DFT results

PbMgAg₂Pt₂ (space group Imm2, orthorhombic)
functional: WC
remark: doubtful: it includes the strain energy of another functional's geometry
formation energy referenced to the Imma phases of PtAgPb and PtAgMg: -5.971 meV atom⁻¹